When SnGe in P3m1 is calculated with GFN1-xTB (tight binding), the volume is 28.5 Å³ per atom. In experiments on SnPtMn (C1b, F-43m) at ambient pressure, the saturation moment per atom is 1.17 μB. We ran PW91 on half-Heusler SnPtMn (at 3 GPa) and found that its net magnetic moment is 1.15 μB per atom.